DFT results

With HISS, we obtain for the point defect Au_Si in β-N4Si3 (overall spin moment 1 μB when the defect charge is -2, 0 μB when it is -3) (remark: such values missed their lab check) a ΔE_rel at q = -2, initial geometry q = -3 of 1.08 eV, a mean number of phonons emitted (Huang–Rhys factor) on relaxing in charge state -2 from the charge -3 geometry of 59, an effective vibrational quantum ħΩ at charge -2 along the generalized coordinate Q between charge states -2 and -3 of 15 meV, a ΔE_rel at q = -3, initial geometry q = -2 of 0.84 eV, a mean number of phonons emitted (Huang–Rhys factor) on relaxing in charge state -3 from the charge -2 geometry of 50 and an effective vibrational quantum ħΩ at charge -3 along the generalized coordinate Q between charge states -2 and -3 of 13 meV.